Crystal & Symmetry & System & Method & Remark & Strain-induced change in total energy [meV per atom] & Average of the two in-plane principal stresses (tension taken as positive) [GPa] \\
\hline
InGa3As2Sb2 & Pm & -3% biaxial strain in the (001) plane, other dimensions held & DFT (PBEsol) & - & 22.60 & -4.673 \\
CdMgSSe & P3m1, No. 156 & -2.4% (10$\bar{1}$0) biaxial strain & SevenNet-l3i5 (machine-learned potential) & - & 6.602 & -1.655 \\
Al$_{3}$Cu$_{2}$Ag$_{2}$ & I4mm, No. 107 & +1% equibiaxial strain in (001), other strain components zero & SevenNet-l3i5 (machine-learned potential) & doubtful: it relaxed to a cell whose proportions differ from the given one's by over 8% & 1.982 & 2.030 \\
magnesium oxide (MgO) & - & +1.2% (111) biaxial strain & RPBE & - & 3.018 & 3.866 \\
NbAlPb$_{2}$O$_{6}$ & P4/mmm, No. 123 & +2% equibiaxial strain in (001), other strain components zero & DFT (PBEsol) & - & 13.15 & 8.157 \\
Zn$_{5}$SSe$_{3}$Te & Imm2, No. 44 & +1.5% (001) biaxial strain & PET-OMAD-S (machine-learned potential) & - & 2.323 & 1.082 \\
C15 Cr$_{2}$Nb & Fd$\bar{3}$m, No. 227 & -1% (111) biaxial strain & PET-OMat-S (machine-learned potential) & - & 2.345 & -2.745 \\
NiCoMn & P3m1, No. 156 & +3% equibiaxial strain in (0001), other strain components zero & MACE-MPA-0 (machine-learned potential) & - & 17.88 & 7.580 \\